Relaxed structures from a DFT study of Pt on Ge's site in Ge4SeS3 (P-1)

They can include metastable forms and reference structures, such as a clean host or a free molecule. Learned potentials proposed many of the starting structures, and made any amorphous part.

A periodic cell (Ge31PtS24Se8), relaxed in r2SCAN+rVV10 with forces of up to 0.17 eV/Å left:
64
Lattice="2.3529 -11.3034 -0.0003 -11.5463 -0.0593 -0.0006 -3.515 2.8268 -10.6645" pbc="T T T"
Ge -6.895 -7.365 -9.561
S -3.443 -7.836 -9.471
Ge -12.545 -7.399 -9.539
Ge -4.585 -4.551 -9.468
Ge -5.738 0.955 -9.49
Ge -8.061 -1.776 -9.42
Ge -2.25 -1.759 -9.41
Ge -11.47 1.025 -9.381
Ge -10.296 -4.61 -9.34
S -9.249 -7.849 -9.126
S -6.972 -4.955 -9.089
S -10.426 -2.198 -9.065
S -4.638 -2.147 -9.105
S -13.864 0.609 -9.084
S -8.116 0.641 -9.08
S -12.674 -5.015 -9.041
S -4.025 -5.018 -7.087
S -5.195 0.692 -7.102
Se -6.353 -7.762 -7.039
Se -0.607 -7.779 -7.003
S -9.779 -5.034 -6.996
S -10.937 0.641 -7.012
Ge -3.871 -7.389 -6.944
Se -7.549 -2.121 -6.933
Se -1.775 -2.12 -6.903
Ge -9.632 -7.45 -6.748
Ge -7.401 -4.655 -6.705
Ge -1.651 -4.655 -6.682
Ge -10.806 -1.763 -6.702
Ge -5.046 -1.706 -6.737
Ge -8.56 1.018 -6.716
Ge -2.821 1.013 -6.744
Ge -7.679 -6.742 -3.96
Ge -5.333 -3.894 -3.986
Ge -11.199 -3.835 -3.987
Ge -8.95 -1.04 -3.982
Ge -9.92 -9.438 -3.86
Ge -3.175 -1.153 -3.878
Ge -3.822 -9.519 -3.807
Ge -1.846 -7.05 -3.777
Se -6.423 -0.723 -3.756
S -7.503 -9.13 -3.65
Se -10.984 -6.359 -3.743
Se -5.178 -6.399 -3.736
S -2.954 -3.584 -3.659
S -8.814 -3.456 -3.715
Se -12.216 -0.686 -3.688
S -1.466 -9.395 -3.141
S -4.581 -9.169 -1.557
S -8.1 -6.246 -1.6
S -5.914 -3.531 -1.63
S -0.067 -3.46 -1.608
S -9.29 -0.667 -1.601
S 1.356 -8.899 -1.466
S -2.292 -6.375 -1.514
S -3.668 -0.974 -1.481
Ge -8.276 -3.863 -1.367
Ge -6.991 -9.553 -1.295
Ge -2.442 -3.924 -1.3
Ge -5.994 -1.156 -1.264
Ge -4.679 -6.752 -1.226
Ge -10.452 -6.629 -1.243
Ge -11.654 -1.108 -1.241
Pt -0.579 -10.112 -1.093

A periodic cell (Ge31PtS24Se8, charge -2), relaxed in r2SCAN+rVV10 with forces of up to 0.18 eV/Å left:
64
Lattice="2.3529 -11.3034 -0.0003 -11.5463 -0.0593 -0.0006 -3.515 2.8268 -10.6645" pbc="T T T"
Ge -6.781 -7.29 -10
Ge -4.639 -4.726 -9.902
Ge -12.49 -7.496 -9.353
Ge -8.027 -1.798 -9.405
Ge -2.393 -1.712 -9.431
Ge -5.723 0.973 -9.377
Ge -11.589 1.17 -9.401
Ge -10.24 -4.673 -9.326
S -3.475 -7.833 -9.176
S -6.981 -4.948 -9.24
S -9.542 -7.806 -9.088
S -12.61 -5.083 -9.058
S -10.405 -2.225 -9.095
S -4.706 -1.975 -9.113
S -13.929 0.635 -9.061
S -8.108 0.614 -9.09
Se -6.446 -7.757 -7.188
S -4.033 -4.994 -7.227
S -10.989 0.659 -7.054
S -9.72 -5.049 -6.987
Se -1.78 -2.133 -6.952
S -5.249 0.743 -6.996
Se -7.526 -2.172 -6.935
Se -0.706 -7.76 -6.799
Ge -9.665 -7.479 -6.757
Ge -3.997 -7.327 -6.771
Ge -7.298 -4.727 -6.839
Ge -10.827 -1.746 -6.758
Ge -5.023 -1.701 -6.798
Ge -1.729 -4.676 -6.717
Ge -2.869 1.027 -6.7
Ge -8.624 1.089 -6.738
Ge -5.305 -3.909 -4.067
Ge -7.65 -6.755 -4.023
Ge -9.923 -9.477 -3.875
Ge -11.159 -3.886 -3.924
Ge -8.878 -1.059 -3.923
Ge -3.105 -1.118 -3.942
Se -5.146 -6.415 -3.795
S -2.94 -3.575 -3.75
Se -12.122 -0.731 -3.777
Ge -3.799 -9.495 -3.685
S -7.478 -9.143 -3.722
Se -6.344 -0.727 -3.698
Ge -1.859 -7.01 -3.618
Se -10.943 -6.403 -3.625
S -8.78 -3.474 -3.638
S -1.612 -9.248 -2.69
S -5.801 -3.595 -1.671
S -7.992 -6.296 -1.629
S -0.121 -3.416 -1.581
S -3.368 -0.993 -1.576
S -9.326 -0.608 -1.572
S 1.473 -9.165 -1.516
S -4.708 -9.127 -1.525
S -2.373 -6.228 -1.456
Ge -7.179 -9.482 -1.323
Ge -8.172 -3.91 -1.3
Ge -2.544 -3.689 -1.326
Ge -5.714 -1.217 -1.253
Ge -0.161 -0.996 -1.283
Ge -10.295 -6.881 -1.169
Ge -4.731 -6.696 -1.219
Pt -1.039 -9.771 -0.393

A periodic cell (Ge31PtS24Se8, charge -1, atomic moments summing to 0.8 μB), relaxed in r2SCAN+rVV10 with forces of up to 0.17 eV/Å left:
64
Lattice="2.3529 -11.3034 -0.0003 -11.5463 -0.0593 -0.0006 -3.515 2.8268 -10.6645" pbc="T T T"
Ge -6.761 -7.261 -9.958
Ge -4.668 -4.695 -9.824
Ge -2.32 -1.749 -9.453
Ge -12.486 -7.485 -9.409
Ge -8.008 -1.819 -9.402
Ge -5.699 0.939 -9.408
Ge -11.533 1.11 -9.432
Ge -10.221 -4.669 -9.324
S -3.42 -7.862 -9.196
S -7.002 -4.922 -9.205
S -9.391 -7.837 -9.135
S -12.594 -5.081 -9.057
S -10.383 -2.237 -9.086
S -4.657 -2.089 -9.142
S -13.901 0.61 -9.1
S -8.087 0.596 -9.097
Se -6.381 -7.762 -7.28
S -4.025 -5.02 -7.325
S -10.96 0.642 -7.075
S -9.717 -5.067 -6.985
Se -1.771 -2.144 -6.959
S -5.192 0.681 -7.038
Se -0.615 -7.796 -6.878
Se -7.519 -2.157 -6.919
Ge -9.594 -7.496 -6.781
Ge -3.957 -7.343 -6.817
Ge -7.311 -4.711 -6.795
Ge -5.005 -1.752 -6.79
Ge -8.592 1.076 -6.767
Ge -1.715 -4.685 -6.742
Ge -10.808 -1.761 -6.749
Ge -2.808 0.985 -6.74
Ge -7.723 -6.722 -3.972
Ge -5.356 -3.854 -4.002
Ge -9.973 -9.48 -3.864
Ge -11.167 -3.889 -3.925
Ge -3.141 -1.056 -3.883
Ge -8.894 -1.041 -3.923
Se -5.204 -6.375 -3.785
Se -12.151 -0.733 -3.762
Ge -3.843 -9.47 -3.683
S -7.545 -9.116 -3.7
S -2.985 -3.507 -3.702
Se -6.359 -0.704 -3.664
Ge -1.891 -6.998 -3.64
Se -10.975 -6.414 -3.615
S -8.791 -3.459 -3.64
S -1.651 -9.221 -2.691
S -8.045 -6.292 -1.588
S -5.841 -3.544 -1.615
S -0.114 -3.436 -1.584
S -9.331 -0.623 -1.572
S -4.743 -9.098 -1.519
S 1.412 -9.134 -1.487
S -2.392 -6.214 -1.464
S -3.427 -0.902 -1.49
Ge -7.181 -9.503 -1.31
Ge -8.225 -3.886 -1.294
Ge -2.527 -3.736 -1.309
Ge -0.16 -1.016 -1.278
Ge -10.358 -6.858 -1.156
Ge -4.773 -6.667 -1.233
Ge -5.775 -1.167 -1.209
Pt -0.977 -9.792 -0.446

A periodic cell (Ge31PtS24Se8, charge +1, atomic moments summing to 0.8 μB), relaxed in r2SCAN+rVV10 with forces of up to 0.11 eV/Å left:
64
Lattice="2.3529 -11.3034 -0.0003 -11.5463 -0.0593 -0.0006 -3.515 2.8268 -10.6645" pbc="T T T"
Ge -6.82 -7.24 -9.79
Ge -4.69 -4.642 -9.703
Ge -12.501 -7.437 -9.536
Ge -13.759 -1.869 -9.467
Ge -5.676 0.923 -9.49
Ge -10.247 -4.635 -9.367
Ge -8.016 -1.807 -9.439
Ge -11.411 1.002 -9.445
S -9.171 -7.872 -9.213
S -3.397 -7.862 -9.232
S -7.003 -4.925 -9.161
S -4.599 -2.216 -9.192
S -12.612 -5.051 -9.068
S -10.38 -2.226 -9.087
S -13.8 0.566 -9.147
S -8.058 0.6 -9.111
S -4.013 -5.046 -7.356
Se -6.317 -7.782 -7.293
S -10.897 0.619 -7.077
S -5.116 0.612 -7.12
Se -0.516 -7.823 -7.022
S -9.734 -5.076 -7.025
Se -1.744 -2.157 -6.96
Ge -3.892 -7.364 -6.86
Se -7.502 -2.147 -6.95
Ge -9.533 -7.49 -6.809
Ge -1.687 -4.69 -6.753
Ge -4.977 -1.8 -6.798
Ge -8.528 1.028 -6.777
Ge -2.74 0.961 -6.8
Ge -7.363 -4.681 -6.721
Ge -10.769 -1.787 -6.734
Ge -11.15 -3.903 -3.959
Ge -5.389 -3.823 -3.951
Ge -10.042 -9.515 -3.853
Ge -7.78 -6.722 -3.93
Ge -8.879 -1.06 -3.947
Ge -3.142 -1.025 -3.864
Se -5.243 -6.365 -3.778
Ge -3.886 -9.485 -3.671
S -7.646 -9.117 -3.654
Ge -1.901 -6.991 -3.654
S -8.772 -3.479 -3.665
S -3.009 -3.462 -3.673
Se -12.158 -0.748 -3.739
Se -10.977 -6.438 -3.639
Se -6.342 -0.712 -3.646
S -1.681 -9.218 -2.725
S -8.119 -6.295 -1.554
S -5.864 -3.503 -1.57
S -0.081 -3.479 -1.61
S -9.294 -0.666 -1.595
S -4.754 -9.103 -1.503
S -2.416 -6.213 -1.48
S 1.258 -9.142 -1.416
S -3.446 -0.812 -1.421
Ge -7.138 -9.563 -1.287
Ge -4.816 -6.649 -1.257
Ge -8.262 -3.872 -1.303
Ge -2.483 -3.78 -1.32
Ge -11.652 -1.13 -1.271
Ge -10.441 -6.814 -1.164
Ge -5.81 -1.129 -1.179
Pt -0.952 -9.798 -0.505

A periodic cell (Ge31PtS24Se8, charge -4), relaxed in r2SCAN+rVV10:
64
Lattice="2.3529 -11.3034 -0.0003 -11.5463 -0.0593 -0.0006 -3.515 2.8268 -10.6645" pbc="T T T"
Ge -6.603 -7.137 -10.388
Ge -4.646 -4.781 -10.286
Ge -2.458 -1.675 -9.374
Ge -1.117 -7.445 -9.268
S -6.987 -4.934 -9.33
Ge -10.294 -4.717 -9.316
Ge -7.991 -1.779 -9.335
Ge -11.579 1.128 -9.325
Ge -5.648 1.026 -9.214
S -10.387 -2.261 -9.055
S -9.439 -7.88 -9.034
S -12.674 -5.061 -9.001
S -4.765 -1.887 -9.047
S -8.067 0.632 -8.993
S -13.935 0.656 -8.941
S -3.456 -7.864 -8.835
S -9.671 -5.094 -6.996
Ge -7.235 -4.809 -6.972
S -10.955 0.615 -6.982
Se -6.375 -7.783 -6.854
S -3.96 -5.024 -6.889
Se -7.522 -2.243 -6.881
Se -1.805 -2.103 -6.901
Se -0.649 -7.708 -6.77
Ge -9.623 -7.509 -6.757
S -5.235 0.69 -6.833
Ge -10.842 -1.779 -6.722
Ge -5.009 -1.762 -6.742
Ge -1.676 -4.641 -6.618
Ge -8.587 1.027 -6.629
Ge -3.862 -7.366 -6.509
Ge -2.877 1.072 -6.535
Ge -7.487 -6.925 -4.314
Ge -4.088 -9.463 -4.031
Ge -1.929 -6.767 -3.982
Ge -5.266 -3.932 -4.049
Ge -9.911 -9.497 -3.882
Ge -11.103 -3.903 -3.903
Ge -8.881 -1.116 -3.896
Ge -3.169 -1.068 -3.852
S -7.492 -9.256 -3.701
Se -10.951 -6.414 -3.687
Se -5.073 -6.437 -3.664
Se -12.178 -0.739 -3.71
Se -6.375 -0.724 -3.728
S -1.823 -9.085 -3.588
S -8.743 -3.518 -3.595
S -2.94 -3.496 -3.65
S -8.009 -6.364 -1.686
S -4.69 -9.152 -1.569
S 1.296 -9.165 -1.551
S -2.337 -6.21 -1.553
S -5.78 -3.594 -1.63
S -0.081 -3.437 -1.542
S -3.487 -0.76 -1.54
S -9.318 -0.656 -1.53
Ge -7.096 -9.51 -1.276
Ge -8.141 -4.021 -1.254
Ge -2.49 -3.785 -1.254
Ge -5.801 -1.177 -1.254
Ge -10.306 -6.873 -1.239
Ge -0.154 -1.008 -1.215
Pt -1.217 -9.45 -1.105
Ge -4.714 -6.714 -1.111

A periodic cell (Ge31PtS24Se8, charge -3, atomic moments summing to 0.7 μB), relaxed in r2SCAN+rVV10 with forces of up to 0.11 eV/Å left:
64
Lattice="2.3529 -11.3034 -0.0003 -11.5463 -0.0593 -0.0006 -3.515 2.8268 -10.6645" pbc="T T T"
Ge -6.726 -7.165 -10.4
Ge -4.754 -4.769 -10.374
S -7.034 -4.924 -9.352
Ge -2.39 -1.701 -9.398
Ge -1.082 -7.438 -9.258
Ge -10.286 -4.71 -9.294
Ge -7.988 -1.779 -9.338
Ge -11.543 1.125 -9.348
Ge -5.656 1.043 -9.222
S -9.417 -7.864 -9.05
S -4.703 -1.972 -9.093
S -12.67 -5.068 -8.982
S -10.381 -2.25 -9.048
S -13.91 0.65 -8.984
S -8.06 0.641 -8.987
S -3.45 -7.838 -8.903
S -9.658 -5.087 -6.979
Ge -7.225 -4.785 -6.973
S -10.957 0.624 -6.995
Se -6.383 -7.767 -6.868
S -3.957 -5.017 -6.908
Se -7.5 -2.219 -6.89
Se -1.782 -2.109 -6.907
S -5.19 0.666 -6.862
Ge -9.59 -7.504 -6.756
Ge -4.978 -1.789 -6.774
Se -0.618 -7.748 -6.746
Ge -10.825 -1.771 -6.712
Ge -1.667 -4.646 -6.599
Ge -8.594 1.047 -6.628
Ge -2.816 1.024 -6.603
Ge -3.873 -7.362 -6.549
Ge -7.517 -6.905 -4.327
Ge -5.232 -3.944 -4.108
Ge -4.087 -9.478 -3.956
Ge -9.949 -9.492 -3.876
Ge -1.918 -6.769 -3.928
Ge -11.122 -3.888 -3.879
Ge -8.896 -1.096 -3.883
Ge -3.123 -1.094 -3.906
S -7.536 -9.233 -3.699
Se -5.102 -6.438 -3.684
Se -12.152 -0.735 -3.722
Se -6.372 -0.727 -3.694
Se -10.963 -6.403 -3.625
S -8.758 -3.495 -3.582
S -2.914 -3.51 -3.644
S -1.828 -9.079 -3.363
S -8.02 -6.356 -1.683
S -5.78 -3.586 -1.668
S -4.756 -9.129 -1.581
S -3.451 -0.819 -1.563
S 1.316 -9.158 -1.518
S -2.377 -6.202 -1.547
S -0.087 -3.415 -1.523
S -9.335 -0.634 -1.521
Ge -7.175 -9.502 -1.279
Ge -5.768 -1.201 -1.256
Ge -10.298 -6.862 -1.183
Ge -8.142 -4 -1.249
Ge -2.487 -3.739 -1.223
Ge -0.169 -0.99 -1.215
Pt -1.23 -9.593 -1.059
Ge -4.775 -6.675 -1.149

A periodic cell (Ge31PtS24Se8), relaxed in r2SCAN+rVV10 with forces of up to 0.15 eV/Å left:
64
Lattice="2.3529 -11.3034 -0.0003 -11.5463 -0.0593 -0.0006 -3.515 2.8268 -10.6645" pbc="T T T"
Pt -1.723 -6.859 -9.586
Ge -6.85 -7.448 -9.442
Ge -10.167 -4.607 -9.363
Ge -4.49 -4.634 -9.369
Ge -7.946 -1.833 -9.378
Ge -2.226 -1.743 -9.436
Ge -5.691 0.907 -9.378
Ge -11.459 1.004 -9.408
S -3.64 -8.077 -9.168
S -12.498 -4.776 -9.157
S -13.868 0.642 -9.161
S -9.242 -7.875 -9.146
S -6.874 -5.035 -9.063
S -10.294 -2.22 -9.072
S -4.588 -2.22 -9.071
S -8.063 0.549 -9.075
Se -0.796 -7.575 -7.405
S -3.906 -5.083 -7.056
S -9.701 -5.065 -7.006
S -10.928 0.604 -7.036
S -5.131 0.584 -7.018
Se -6.403 -7.835 -6.94
Ge -9.819 -7.46 -6.855
Se -7.457 -2.2 -6.892
Se -1.748 -2.031 -6.94
Ge -2.83 1.226 -6.87
Ge -3.845 -7.511 -6.784
Ge -1.536 -4.588 -6.765
Ge -7.322 -4.737 -6.687
Ge -10.772 -1.775 -6.714
Ge -4.932 -1.815 -6.695
Ge -8.571 0.957 -6.717
Ge -11.081 -3.93 -3.951
Ge -5.31 -3.881 -3.978
Ge -8.859 -1.136 -3.965
Ge -3.068 -1.07 -3.978
Ge -4.126 -9.515 -3.933
Ge -7.711 -6.807 -3.941
Ge -1.922 -6.738 -3.929
Ge -9.889 -9.568 -3.726
Se -10.948 -6.466 -3.693
Se -5.193 -6.414 -3.745
S -8.708 -3.545 -3.668
S -2.936 -3.477 -3.681
Se -12.095 -0.763 -3.675
Se -6.339 -0.747 -3.749
S -1.752 -9.128 -3.602
S -7.549 -9.201 -3.545
S -4.598 -9.188 -1.56
S -8.073 -6.335 -1.584
S -2.31 -6.307 -1.583
S -5.78 -3.534 -1.613
S -0.02 -3.529 -1.578
S -9.199 -0.755 -1.58
S -3.483 -0.673 -1.612
Ge -8.167 -3.918 -1.314
Ge -2.424 -3.88 -1.309
Ge -5.85 -1.125 -1.264
Ge -6.966 -9.651 -1.166
Ge -1.316 -9.584 -1.207
S 1.151 -9.127 -1.217
Ge -4.687 -6.76 -1.238
Ge -10.441 -6.687 -1.164
Ge -11.575 -1.186 -1.155

A periodic cell (Ge31PtS24Se8), relaxed in r2SCAN+rVV10 with forces of up to 0.12 eV/Å left:
64
Lattice="2.3529 -11.3034 -0.0003 -11.5463 -0.0593 -0.0006 -3.515 2.8268 -10.6645" pbc="T T T"
Pt -1.387 -7.131 -10.187
Ge -10.371 -4.568 -9.454
Ge -5.715 1.078 -9.463
Ge -6.713 -7.455 -9.442
Ge -13.703 -1.928 -9.4
Ge -7.951 -1.831 -9.411
Ge -11.334 0.929 -9.371
Ge -4.469 -4.638 -9.346
S -9.085 -7.925 -9.171
S -3.573 -7.87 -9.219
S -12.708 -4.815 -9.193
S -13.749 0.523 -9.181
S -6.852 -5.048 -9.066
S -10.331 -2.195 -9.081
S -4.553 -2.226 -9.074
S -8.046 0.588 -9.106
Se -0.651 -7.675 -7.833
S -9.768 -5.058 -7.133
S -5.121 0.646 -7.131
Ge -9.813 -7.461 -6.957
S -3.921 -5.054 -7.02
S -10.856 0.595 -6.987
Ge -2.787 1.23 -6.97
Se -6.268 -7.842 -6.932
Se -7.464 -2.186 -6.918
Se -1.703 -2.081 -6.888
Ge -3.71 -7.465 -6.81
Ge -1.534 -4.663 -6.789
Ge -7.393 -4.733 -6.725
Ge -10.73 -1.808 -6.692
Ge -4.936 -1.752 -6.731
Ge -8.468 0.948 -6.731
Ge -4.25 -9.486 -3.855
Ge -7.747 -6.849 -3.874
Ge -1.995 -6.705 -3.893
Ge -11.15 -3.886 -3.901
Ge -5.329 -3.863 -3.947
Ge -8.904 -1.109 -3.929
Ge -3.045 -1.049 -3.93
Ge -9.857 -9.596 -3.836
Se -11.009 -6.446 -3.718
Se -5.232 -6.404 -3.7
S -8.755 -3.522 -3.66
Se -6.377 -0.719 -3.743
S -1.854 -9.101 -3.61
S -2.952 -3.462 -3.637
Se -12.113 -0.748 -3.452
S -7.586 -9.201 -3.297
S -8.139 -6.292 -1.563
S -5.817 -3.514 -1.596
S -3.544 -0.65 -1.585
S -4.671 -9.17 -1.468
S 1.086 -9.107 -1.463
S -2.359 -6.305 -1.538
S -0.034 -3.555 -1.53
S -9.15 -0.793 -1.515
Ge -8.216 -3.873 -1.311
Ge -2.41 -3.868 -1.271
Ge -5.902 -1.103 -1.261
Ge -1.373 -9.56 -1.239
Ge -4.742 -6.757 -1.192
Ge 1.029 -6.595 -1.206
Ge -7.085 -9.787 -0.904
Ge -11.496 -1.08 -0.875

A periodic cell (Ge71PtS54Se18, charge -1, atomic moments summing to 0.8 μB), relaxed in r2SCAN+rVV10:
144
Lattice="6.8548 8.5378 -10.6638 6.9353 8.5062 10.6651 10.3842 -8.4173 -10.6642" pbc="T T T"
Se 17.764 0.891 -18.549
Ge 14.643 1.129 -17.518
Ge 14.258 -0.936 -14.639
Ge 16.465 1.874 -14.624
Ge 13.088 4.745 -14.629
Ge 18.89 4.778 -14.642
S 16.631 -0.533 -14.363
Se 13.228 2.216 -14.419
S 15.456 5.112 -14.327
S 21.253 5.137 -14.297
S 13.78 -0.571 -12.28
S 10.303 2.246 -12.255
S 16.086 2.271 -12.257
S 12.59 5.064 -12.269
S 18.363 5.073 -12.281
S 11.467 -3.332 -12.21
Ge 11.382 -0.918 -11.971
Ge 10.196 4.664 -11.973
Ge 15.982 4.69 -11.98
Ge 13.711 1.841 -11.937
Ge 12.535 7.49 -11.917
Ge 18.261 7.487 -11.903
Pt 10.207 -7.123 -10.297
Ge 12.708 -4.4 -9.459
Ge 21.906 6.917 -9.459
Ge 9.374 -1.715 -9.353
Ge 15.119 -1.636 -9.395
Ge 8.184 3.857 -9.427
Ge 13.922 3.993 -9.399
Ge 19.69 4.003 -9.405
Ge 10.565 6.716 -9.404
Ge 11.65 1.143 -9.338
Ge 17.441 1.154 -9.33
Ge 16.248 6.813 -9.336
S 10.368 -4.63 -9.172
S 8.16 6.275 -9.168
S 10.487 9.172 -9.198
S 21.69 9.278 -9.221
S 12.745 -2.005 -9.092
S 11.553 3.564 -9.067
S 17.321 3.567 -9.072
S 19.565 6.41 -9.073
S 9.275 0.754 -9.039
S 15.058 0.775 -9.043
S 13.861 6.409 -9.049
S 16.142 9.221 -9.046
S 5.214 6.38 -7.125
S 7.612 -4.991 -7.031
S 6.414 0.679 -6.987
S 12.193 0.734 -6.974
S 10.999 6.379 -7.015
S 16.763 6.382 -6.977
Se 13.209 9.256 -6.951
Ge 9.737 9.63 -6.971
Se 9.811 -2.044 -6.864
Se 8.624 3.615 -6.917
Se 14.415 3.606 -6.911
Ge 7.552 6.935 -6.949
Se 19.017 9.271 -6.913
Ge 10.002 -4.622 -6.821
Ge 6.568 -1.724 -6.708
Ge 12.325 -1.67 -6.704
Ge 8.785 1.073 -6.684
Ge 14.561 1.083 -6.677
Ge 5.395 3.986 -6.738
Ge 11.139 3.984 -6.702
Ge 16.927 3.977 -6.704
Ge 13.362 6.739 -6.69
Ge 19.133 6.75 -6.692
Ge 15.718 9.641 -6.69
Ge 8.453 -1.017 -3.952
Ge 10.851 1.885 -3.954
Ge 9.669 7.528 -3.972
Ge 15.422 7.543 -3.958
Ge 11.882 10.271 -3.955
Ge 17.642 10.342 -3.959
Ge 14.293 -0.991 -3.903
Ge 16.691 1.841 -3.877
Ge 5.028 1.89 -3.857
Ge 7.291 4.644 -3.94
Ge 13.07 4.642 -3.921
Ge 18.829 4.605 -3.866
Ge 14.214 13.221 -3.881
Se 8.604 10.653 -3.808
Se 14.397 10.656 -3.772
Se 5.172 -0.651 -3.713
Se 10.964 -0.641 -3.723
S 7.434 2.241 -3.675
Se 4.02 4.958 -3.697
Se 9.807 5.006 -3.726
Se 15.581 5.001 -3.685
S 12.038 7.871 -3.659
S 17.79 7.94 -3.67
S 13.225 2.242 -3.617
S 16.597 13.608 -3.64
S 18.948 2.258 -3.325
S 8.046 -0.603 -1.588
S 13.762 -0.592 -1.555
S 10.338 2.202 -1.602
S 6.911 5.056 -1.575
S 12.664 5.053 -1.564
S 9.166 7.853 -1.608
S 14.947 7.875 -1.603
S 11.459 10.661 -1.591
S 2.358 -0.719 -1.458
S 4.67 2.173 -1.509
S 16.045 2.285 -1.501
S 13.789 13.39 -1.545
Ge 7.928 1.823 -1.323
Ge 6.776 7.466 -1.336
Ge 12.567 7.475 -1.298
Ge 9.09 10.268 -1.306
Ge 14.858 10.314 -1.28
Ge 11.442 13.092 -1.275
Ge 13.599 1.812 -1.237
Ge 4.542 4.539 -1.203
Ge 10.29 4.612 -1.241
Ge 16.036 4.774 -1.174
Ge 2.058 1.604 -0.845
Ge 13.795 16.066 -0.802
Ge 5.986 1.117 1.204
Ge 11.674 1.119 1.276
Ge 8.238 3.93 1.322
Ge 14.008 3.938 1.319
Ge 10.491 6.783 1.277
Ge 12.825 9.581 1.322
S 5.861 3.532 1.602
S 11.613 3.54 1.618
S 8.122 6.35 1.61
S 13.922 6.361 1.597
S 10.432 9.2 1.622
S 12.727 11.994 1.579
S 2.925 3.498 3.534
S 8.744 3.512 3.677
S 7.575 9.16 3.701
Se 5.207 6.364 3.764
Se 10.984 6.396 3.756
Se 9.811 12.05 3.752
Ge 5.291 3.82 3.951
Ge 11.115 3.868 3.978
Ge 7.72 6.748 3.981
Ge 9.954 9.525 3.988
Ge 9.573 7.493 6.817
Se 6.367 7.806 7.226

A periodic cell (Ge71PtS54Se18), relaxed in r2SCAN+rVV10:
144
Lattice="6.8548 8.5378 -10.6638 6.9353 8.5062 10.6651 10.3842 -8.4173 -10.6642" pbc="T T T"
Se 17.884 0.924 -17.973
Ge 14.582 1.106 -17.542
Ge 14.251 -0.908 -14.653
Ge 18.853 4.791 -14.652
Ge 16.452 1.881 -14.634
Ge 13.088 4.727 -14.639
S 16.623 -0.526 -14.367
Se 13.231 2.2 -14.412
Se 18.979 2.251 -14.436
S 15.453 5.098 -14.335
S 21.224 5.132 -14.318
S 13.777 -0.585 -12.268
S 10.313 2.216 -12.251
S 16.081 2.27 -12.263
S 12.594 5.042 -12.264
S 18.357 5.072 -12.273
S 11.505 -3.414 -12.192
Ge 10.213 4.631 -11.964
Ge 15.972 4.691 -11.975
Ge 11.388 -0.983 -11.94
Ge 13.706 1.829 -11.924
Ge 12.536 7.454 -11.908
Ge 18.291 7.486 -11.904
Ge 9.303 -1.663 -9.443
Ge 15.069 -1.578 -9.397
Ge 8.145 3.898 -9.396
Ge 13.897 3.997 -9.403
Ge 19.664 4.049 -9.39
Ge 16.219 6.822 -9.351
Ge 21.94 6.977 -9.42
S 10.502 -4.919 -9.295
Ge 12.891 -4.4 -9.34
Ge 11.646 1.131 -9.326
Ge 17.413 1.195 -9.327
Ge 10.494 6.632 -9.323
S 21.789 9.282 -9.164
S 12.711 -1.926 -9.053
S 9.252 0.74 -9.057
S 11.523 3.558 -9.053
S 17.29 3.602 -9.064
S 8.111 6.311 -9.115
S 13.827 6.411 -9.068
S 19.551 6.433 -9.065
S 16.106 9.237 -9.084
S 15.031 0.814 -9.032
S 10.319 9.043 -8.917
S 7.622 -4.998 -7.06
S 5.228 6.386 -7.065
Se 9.81 -2.142 -6.985
S 6.378 0.684 -6.99
S 12.132 0.774 -6.951
S 10.988 6.32 -6.965
S 16.717 6.406 -6.987
Se 13.153 9.265 -6.986
Ge 10.01 -4.697 -6.883
Se 8.613 3.56 -6.898
Se 14.371 3.632 -6.906
Se 18.94 9.294 -6.884
Ge 7.589 6.796 -6.817
Ge 6.544 -1.726 -6.721
Ge 12.288 -1.638 -6.697
Ge 8.746 1.032 -6.684
Ge 14.509 1.112 -6.657
Ge 11.133 3.924 -6.672
Ge 5.363 3.991 -6.729
Ge 16.884 4.01 -6.692
Ge 13.355 6.744 -6.703
Ge 19.089 6.771 -6.702
Ge 15.687 9.638 -6.733
Ge 9.86 9.726 -6.442
Ge 8.462 -1.04 -3.963
Ge 14.229 -1.006 -3.952
Ge 10.815 1.888 -3.957
Ge 9.648 7.542 -3.951
Ge 15.419 7.544 -3.953
Ge 17.654 10.307 -3.957
Ge 4.997 1.852 -3.915
Ge 16.554 1.911 -3.889
Ge 7.247 4.648 -3.931
Ge 13.06 4.644 -3.936
Ge 18.821 4.679 -3.861
Ge 11.876 10.317 -3.92
Ge 14.226 13.236 -3.938
Se 5.204 -0.672 -3.733
Se 10.963 -0.64 -3.733
Se 16.729 -0.61 -3.679
Se 4.014 4.973 -3.703
Se 9.765 5.016 -3.718
Se 15.564 5.03 -3.687
S 12.014 7.91 -3.656
Se 14.38 10.708 -3.729
S 16.609 13.575 -3.654
S 7.348 2.24 -3.61
S 13.175 2.248 -3.629
S 17.793 7.904 -3.638
S 18.92 2.281 -3.412
S 2.306 -0.715 -1.596
S 8.05 -0.627 -1.591
S 13.804 -0.612 -1.584
S 10.311 2.201 -1.585
S 16.062 2.205 -1.561
S 6.854 5.063 -1.568
S 12.632 5.066 -1.578
S 9.149 7.861 -1.589
S 14.919 7.889 -1.587
S 11.458 10.71 -1.563
S 13.734 13.553 -1.563
S 4.498 2.169 -1.479
Ge 7.947 1.787 -1.268
Ge 6.749 7.489 -1.324
Ge 12.533 7.487 -1.293
Ge 9.091 10.271 -1.257
Ge 11.342 13.145 -1.276
Ge 2.242 1.587 -1.215
Ge 13.696 1.808 -1.24
Ge 10.263 4.622 -1.232
Ge 16.053 4.614 -1.161
Ge 4.468 4.662 -1.194
Ge 14.867 10.298 -1.241
Ge 13.663 15.954 -1.172
Pt 1.496 1.575 1.124
Ge 5.86 1.162 1.18
Ge 11.681 1.105 1.288
Ge 8.222 3.946 1.312
Ge 13.988 3.943 1.289
Ge 10.479 6.797 1.257
Ge 12.804 9.611 1.315
S 5.824 3.544 1.6
S 11.605 3.537 1.592
S 8.108 6.369 1.594
S 13.874 6.385 1.579
S 10.413 9.214 1.595
S 12.7 12.027 1.589
S 8.737 3.511 3.661
S 2.989 3.568 3.721
Se 5.199 6.395 3.743
Se 10.968 6.394 3.741
S 7.567 9.18 3.689
Se 9.783 12.065 3.761
Ge 5.353 3.871 3.991
Ge 11.116 3.856 3.953
Ge 7.702 6.772 3.96
Ge 9.942 9.538 3.953
Ge 9.639 7.426 6.667
